Simulation summary

Within DFT-PBEsol, SrZrBi2 [R-3m] is found to have an a-axis length of 4.304 Å, a lattice parameter c of 23.13 Å, a ρ of 8.012 g/cm^3 and a mean nearest-neighbor separation of 3.073 Å.

Within PBE+D3(BJ), SnMoS2Se2 [P3m1] ((0001) plane strained biaxially by +1.6%) is found to have an a-axis length of 3.486 Å, a lattice parameter c of 12.01 Å, a ρ of 5.738 g/cm^3, a mean nearest-neighbor separation of 2.566 Å, a smallest first-neighbour distance of sulfur of 2.476 Å and a longest S–neighbour distance in the first coordination sphere of 2.585 Å.

ordered Ta0.5Nb1.5CN [R-3m] ((0001) plane strained biaxially by -0.8%) was studied in DFT-PBE, where its a-axis length equals 3.124 Å, its lattice parameter c equals 31.03 Å, its ρ equals 9.721 g/cm^3, its mean nearest-neighbor separation equals 2.211 Å, its smallest first-neighbour distance of nitrogen equals 2.203 Å and its longest N–neighbour distance in the first coordination sphere equals 2.237 Å.

La2SSe2 [P-6m2] was studied in DFT-PBE, where its a-axis length equals 4.635 Å, its lattice parameter c equals 9.438 Å, its ρ equals 4.424 g/cm^3 and its mean nearest-neighbor separation equals 2.924 Å.

Within DFT-PBE, Sc3AlN4 [Pm] (+2% uniaxial strain along [100]) is found to have an a-axis length of 4.614 Å, a lattice parameter b of 3.559 Å, a lattice parameter c of 6.287 Å, a ρ of 3.504 g/cm^3, a mean nearest-neighbor separation of 2.030 Å and a smallest first-neighbour distance of scandium of 2.054 Å.

Ga3PAs2 [Cm] (+1.2% axial strain in the [001] direction) was studied in DFT-PBE, where its a-axis length equals 14.82 Å, its lattice parameter b equals 3.986 Å, its lattice parameter c equals 9.659 Å, its ρ equals 4.723 g/cm^3, its mean nearest-neighbor separation equals 2.433 Å and its smallest first-neighbour distance of gallium equals 2.396 Å.

Within DFT-PBE, ErCo4Ge2 [P4_2/mnm] is found to have an a-axis length of 7.230 Å and a lattice parameter c of 3.689 Å. When it is measured, a = 7.217, c = 3.743 Å (ZrFe4Si2 type).

Dy10Gd3Rh4Cu7 [R3m] was studied in PBE+U, where its a-axis length equals 9.741 Å and its lattice parameter c equals 20.10 Å.

Within DFT-PBE, Ba2MnOs4Si4 [Cmcm] is found to have an a-axis length of 11.04 Å, a lattice parameter b of 6.982 Å and a lattice parameter c of 11.24 Å.

ordered PbHf0.5Zr0.5O3 [P4mm] was studied in DFT (r2SCAN), where its a-axis length equals 5.834 Å, its lattice parameter c equals 4.226 Å, its ρ equals 9.004 g/cm^3, its mean nearest-neighbor separation equals 2.133 Å, its smallest first-neighbour distance of hafnium equals 1.978 Å and its longest Hf–neighbour distance in the first coordination sphere equals 2.248 Å.

TiBiFe2O6 [R3] (-2.4% axial strain in the [0001] direction) was studied in DFT-PBEsol, where its a-axis length equals 5.306 Å, its lattice parameter c equals 13.72 Å, its ρ equals 6.918 g/cm^3, its mean nearest-neighbor separation equals 1.987 Å, its smallest first-neighbour distance of iron equals 1.954 Å and its longest Fe–neighbour distance in the first coordination sphere equals 2.148 Å.

NaW7 [P-4m2] ((110) plane strained biaxially by +1.5%) was studied in DFT-PBE, where its a-axis length equals 5.071 Å, its lattice parameter c equals 5.218 Å, its ρ equals 16.22 g/cm^3, its mean nearest-neighbor separation equals 2.614 Å, its smallest first-neighbour distance of sodium equals 2.609 Å and its longest Na–neighbour distance in the first coordination sphere equals 3.153 Å.